Calculated properties

* gaseous HfCp2F2, name: bis(cyclopentadienyl)difluorohafnium: PBE0-D3(BJ)//ωB97X-D3(BJ) (remark: not checked against measurements; more diffuse functions might bind the anion more; the ion is at best metastable; a dipole-bound anion wouldn't show in this basis) adiabatic electron affinity (EA_a) -0.16 eV
* a-In-Ga-Zn-O (In:Ga:Zn = 3:2:1) containing an H_i defect, sample-averaged, E_F = CBM, ½H2 reference: HISS (remark: a learned potential made the glass; not checked against measurements) formation energy E^f[X^q] of the lowest-energy site, q = +1 -0.87 eV, ΔE_f(q = -1) at the lowest-energy site, with q = -1 limited to the hydride 0.36 eV
* *NH3 + *O → *NH2 + *OH on the mixed Al/Co-terminated CoAl(110) surface: harmonic transition-state theory on RPBE//rev-vdW-DF2 (remark: a lower minimum lies just before the saddle) log10 of the site-normalized forward rate constant in s⁻¹ at unit coverages, 200 °C 3.0, log10 of the site-normalized forward rate constant in s⁻¹ at unit coverages, 300 °C 4.6, log10 of the site-normalized forward rate constant in s⁻¹ at unit coverages, 400 °C 5.8
* CH3NHCH2 adsorbed on the Si-terminated CoSi2(111) surface: rev-vdW-DF2 net Bader charge of the adsorbate -0.37 e, adsorbate-induced work function change, one adsorbate per 1.12 nm² -1.00 eV, highest harmonic vibrational frequency of the adsorbate 3277 1/cm
* (2×2)-O/Ru(0001) (0.25 ML, hcp hollow), Si atom (bonded to C and 3 Cl) of intact adsorbed Si(nPr)Cl3, areal coverage of 0.99 per square nanometer: RPBE ΔSCF on r²SCAN+rVV10 geometries (remark: its lab check passed, but had no case like this; at best metastable, as a reacted form is lower) Fermi-referenced Si 2p3/2 XPS binding energy calibrated to a single measured peak 102.58 eV
* Ruddlesden-Popper Ca3Zr2O7, (001) film at -2% biaxial strain, space group Cmc21: r²SCAN+rVV10 (remark: not checked against measurements) effective coordination number of Zr 6, maximum displacement of zirconium atoms from their ideal sites 0.12 angstrom, maximum displacement of oxygen atoms from their ideal sites 0.71 angstrom
* the transition state in the aqueous cleavage of the Si-Si bond of SiH3-SiH3 (a cluster model of silicon) by H3PO4, 3 further explicit waters, etchant at 1 mol/L, direct path with no adduct; at this point: Si-O forms, Si-Si breaks and 2 H transfers: ωB97M-V/SMD//B3LYP-D4 Si(central)–Si(leaving) Wiberg index 0.24, partial charge on the central Si from IAO population analysis 0.89 e, leaving-silicon IAO charge -0.14 e, Wiberg bond order of the Si–O bond being formed 0.57
* the gas-phase dissociative ionization e⁻ + SiEtCl → SiEt + Cl⁺ + 2 e⁻: B2GP-PLYP-D3(BJ)//ωB97X-D3(BJ) (remark: not checked against measurements) thermodynamic threshold energy at 0 K 17.37 eV
* Nb2I10(s) → Nb2I10(g), molecular solid crystallizing in P-1, primitive cell containing 1 formula unit: rev-vdW-DF2 (remark: this method missed its lab check on differences between like compounds) Δ_subE_ZPE -1.4 kJ/mol
* La2InGe2 (P4/mbm), r2SCAN structure: HSE06 + Boltzmann transport with a constant mean free path (remark: the same calculation in r2SCAN missed its lab check; the mean Hall coefficient's sign depends on the scattering that is assumed; so anisotropic that a polycrystal's value can lie far from the mean) apparent charge-carrier density from the modulus of the mean Hall constant at 295 K 5.22 ×10²² cm⁻³, carrier Hall mobility normalised to a mean free path of 1 nm at 295 K 0.510 cm2/V·s
* Y4Rh9Si5 (R-3m), at the r2SCAN equilibrium geometry: r²SCAN + Boltzmann transport with a constant mean free path (remark: this method missed its lab check; so anisotropic that a polycrystal's value can lie far from the mean) normal Hall coefficient at 295 K (low field along a, negative for n-type conduction) 3.71 ×10⁻¹⁰ m³/C, ordinary part of the weak-field Hall coefficient at 295 K for H//c (R_H < 0 if electron-like) 7.26 ×10⁻¹⁰ m³/C, ordinary Hall coefficient R_0 in the weak-field limit at 295 K, averaged over directions (negative for electron-like carriers) 4.89 ×10⁻¹⁰ m³/C
* clean TiN(100), MoF6 adsorbed on a full inhibitor layer of 3-hexyne (bound by hexyne → C6H9* + ½ H2; 2.8 per nm²), less one molecule per cell,, 1.78 nm² periodic slab model: transition-state theory on rev-vdW-DF2//r²SCAN+rVV10 (remark: not checked against measurements; its electronic state is in doubt; with estimated vibrations) Arrhenius activation energy E_a,des for desorption of the intact molecule, T = 400 °C 3.93 eV, log10 of the molecular desorption rate constant in s⁻¹ at 250 °C -20.1, log10 of the molecular desorption rate constant in s⁻¹ at 400 °C -11.7, log10 of the molecular desorption rate constant in s⁻¹ at 550 °C -6.3
* (01-12)-oriented InF3 surface, reaction In(C2H5)3* → In vacancy + In(C2H5)3(g) at a top In atom (originally bonded to 6 F), in-plane supercell area: 1.17 nm2: RPBE//r²SCAN+rVV10 (remark: not checked against measurements; a ligand is more a radical than an anion; a state may be metastable; electrons also move or pair; its electronic state is in doubt) etch product desorption energy -0.13 eV
* Al2O3 (aluminum(III) oxide) (R-3c), corundum phase, [10-10] compression, transverse and shear stresses relaxed: r²SCAN ε_trans (⊥ load, ⊥ [-12-10]) at ε_axial = −0.8% 0.1 %, ε_trans (⊥ load, ⊥ [-12-10]) at ε_axial = −2% 0.4 %, ε_trans (⊥ load, ⊥ [-12-10]) at ε_axial = −4% 0.8 %, ε_trans (⊥ load, ⊥ [-12-10]) at ε_axial = −6% 1.2 %, ε_trans (⊥ load, ⊥ [-12-10]) at ε_axial = −8% 1.7 %, ε_trans (⊥ load, ⊥ [-12-10]) at ε_axial = −10% 2.3 %
* the gas-phase dissociation CH2Ph⁻ → Ph⁻ + CH2, parent molecule: benzyl radical: ωB97M-V//ωB97X-D3(BJ) (remark: not checked against measurements) dissociation energy at 0 K 5.04 eV
* clean W(110) surface, reaction [C4H7O]* + MoOCl4 → Cl* + [C4H7O]MoOCl3* at a full inhibitor layer of butanal (bound by butanal → C4H7O* + ½ H2; 4.0 per nm²), surface cell area 1.48 nm², p = 10 Pa: transition-state theory on r²SCAN+rVV10 (remark: not checked against measurements; from a constrained structure, not a true saddle; the adsorbed precursor is ionized, so this holds only at about one per cell; the product can fall back, so it assumes a further step that takes 1 s; the top may be a constrained point on the way into the layer; with estimated vibrations) lg(r_net / s⁻¹) per site, competing pathways excluded, T = 250 °C 3.8, lg(r_net / s⁻¹) per site, competing pathways excluded, T = 400 °C 0.0, lg(r_net / s⁻¹) per site, competing pathways excluded, T = 550 °C -2.5
* non-crystalline In2O3, O vacancy holding one H (charge 0; as H on metal; the missing O was bonded to 3 In; nearest metals In at 2.1 Å, In at 2.5 Å, In at 2.5 Å, In at 3.3 Å and In at 3.6 Å): LAK on r²SCAN geometries (remark: not checked against measurements; a learned potential made the glass; it may ionize in a larger cell; this form is never the stable one in HSE06) overall ESR hyperfine broadening from In, Ga and H nuclei (standard deviation σ) 554.9 mT, rms width of the whole ESR spectrum from In, Ga and H hyperfine coupling with the dominant nucleus omitted 44.4 mT, participation ratio (PR) of the spin density as a fraction of a roughly 180-atom cell 0.031
* a free-standing (101) film of 5 cation layers cut from tetragonal (P42/nmc) ZrO2, indexed on a 3.6 × 3.6 × 5.2 Å cell, at -3% biaxial strain, bare: r²SCAN+rVV10 (remark: not checked against measurements; the k-mesh can miss a band edge) ionization energy averaged over both surfaces 7.46 eV, electron affinity χ (two-surface average) 3.09 eV, calculated band gap (counting any surface states) 4.35 eV
* GaN:Se (P6_3mc, N_Se = 6.1×10²⁰ cm⁻³, substitutional on 1.39% of the N sublattice), without spin-orbit coupling, periodic arrangement of neutral dopant atoms, undoped bulk r2SCAN cell dimensions: LAK on r²SCAN geometries (remark: not checked against measurements) number of free electrons per dopant atom 1
* the gas-phase dissociative ionization e⁻ + SiH2ClBr → SiH2Br + Cl⁺ + 2 e⁻: CCSD(T)//ωB97X-D3(BJ) (remark: not checked against measurements) thermodynamic threshold energy at 0 K 17.55 eV
* amorphous In-Ga-Zn oxide (In:Ga:Zn = 1:2:1), Ga atom (bonded to 4 O at 1.85 to 1.91 Å), defect-free, quenched sample 3: r²SCAN with semicore states (remark: such values missed their lab check; a learned potential made the glass) quadrupole interaction constant C_Q of the ⁷¹Ga nucleus 20.7 MHz
* polar orthorhombic (Pca21) Hf0.5Zr0.5O2 with Gd on 6.25% of the cation sites and compensating vacancies on 1.56% of the O sites, (111) film at -2% biaxial strain, one quasi-random Hf15Zr15Gd2O63 cell, uniform polarization reversal with the polar and spacer layers swapping roles: r²SCAN+rVV10 (remark: this method missed its lab check; real films switch at far lower fields) homogeneous-switching coercive field from the path's steepest slope, forward 8.2 MV/cm, E_c,int from the path's maximum slope, backward direction 6.8 MV/cm
* RuO4 adsorbed on α-cristobalite SiO2(101) with 2.4 OSiMe3 and 2.4 OH per nm², coverage 0.61 per nm², intact: rev-vdW-DF2//r²SCAN+rVV10 (remark: not checked against measurements; one of several forms of this termination; at best metastable, as a reacted form is lower in r2SCAN+rVV10) adsorption energy, defined as E(adsorbate/surface) − E(surface) − E(free adsorbate) -0.42 eV
* NbGe2 (P6222), r2SCAN structure: LAK ballistic conductance per unit area across the (0001) plane 0.390 ×10¹⁵ S/m², ballistic conductance per unit area across the (10-10) plane 0.392 ×10¹⁵ S/m², ballistic conductance per unit area across the (11-20) plane 0.404 ×10¹⁵ S/m², ballistic conductance per unit area across the (10-11) plane 0.416 ×10¹⁵ S/m²
* F/Si(100)-(2×1) (two F per dimer, one on each atom), one impact of a neutral 25 eV Ar atom, incident along the normal, aimed at a point 0.1 Å from the highest atom, which is F, on a line that passes 0.11 Å from F 1.5 Å above the top and 0.60 Å from Si at the top, slab at 0 K, at the moment of the greatest force on the projectile: RPBE on r²SCAN geometries (remark: not checked against measurements; one trajectory, not a mean) potential energy referenced to the undisturbed surface and a distant projectile 11.90 eV
* extra Rh atom adsorbed on the terminating Rh/Si layer of MnP-type RhSi(010), ideal bulk-truncated surface: PBEsol + transition-state theory with r²SCAN vibrations (remark: the same calculation in r2SCAN missed its lab check on pure metals' adatoms) base-10 logarithm of the defect diffusion coefficient (cm²/s) parallel to [100] at 300 °C -13.0, lg(δD) for surface mass transport parallel to [100], δD in cm³/s, T = 100 °C, stoichiometric crystal -31.1, lg(δD) for surface mass transport parallel to [100], δD in cm³/s, T = 300 °C, stoichiometric crystal -23.8, lg(δD) for surface mass transport parallel to [100], δD in cm³/s, T = 400 °C, stoichiometric crystal -21.8
* gaseous CH2NHMe, name: methylaminomethyl radical: ωB97M-V//ωB97X-D3(BJ) (remark: more diffuse functions might bind the anion more; the ion is at best metastable) weight of C-centered 2p orbitals in the relaxed anion's excess-electron orbital 66 %, weight of N-centered 2p orbitals in the relaxed anion's excess-electron orbital 15 %, weight of C-centered 2s orbitals in the relaxed anion's excess-electron orbital 9 %, portion of the geometry-optimised anion's extra-electron orbital falling outside the shells occupied in the free atoms 7 %, r_rms (added-electron orbital, anion at its optimized geometry) 1.8 angstrom
* gas-phase reaction TiCl3(NEt2) → TiHCl3 + EtN=CHMe: PBE0-D3(BJ) (remark: not checked against measurements; the saddle lies below the separated products) one-step activation enthalpy at 298 K 195.7 kJ/mol, entropy of activation at 298 K and 1 bar (one step) -13 J/(mol K)
* monoclinic gallium sesquioxide, copper substitutional on gallium, on Ga bonded to 6 O at 2.00 Å on average, magnetization 2 μB per cell at charge 0 and 1 μB per cell at charge -1: r²SCAN (remark: the host also self-traps holes; such barriers missed their lab check, and real ones can be far lower) non-radiative hole-capture barrier by Marcus theory, starting from charge state -1 0.26 eV
* WC (tungsten monocarbide) (P-6m2), WC-type phase, under pure shear stress on (10-10) along [-12-10]: r²SCAN shear modulus G at small strain 247 GPa
* pair of neutral O and Tl atoms in vacuum, ΔE = E_pair − ΣE_atom, lowest electronic state identified: scalar-relativistic r²SCAN (remark: not checked against measurements; lacks spin-orbit coupling, which matters here) E_int at R = 0.8 Å 195.7 eV, E_int at R = 0.9 Å 119.8 eV, E_int at R = 1 Å 73.85 eV, E_int at R = 1.1 Å 44.65 eV, E_int at R = 1.2 Å 25.92 eV, E_int at R = 1.3 Å 14.04 eV
* gas-phase reaction SbI2⁻ → SbI⁻ + I: ωB97M-V//ωB97X-D3(BJ) (remark: not checked against measurements; a ground state's spin is unsure) dissociation energy at 0 K 2.35 eV